compound	case	theory	remark	relaxation energy in charge state +1, from the equilibrium geometry of charge state 0 [eV]	Huang–Rhys factor S for relaxation in charge state +1 from the geometry of charge state 0	effective phonon frequency ħΩ for charge state +1 in the +1/0 configuration coordinate diagram [meV]	effective phonon frequency ħΩ for charge state 0 in the +1/0 configuration coordinate diagram [meV]
monoclinic HfO₂	Bᵢ, net spin 0 μB at charge +1 and 1 μB at charge 0	DD-r2SCAN	one charge is never the lowest (negative U); such values missed their lab check	1.55	37	38	37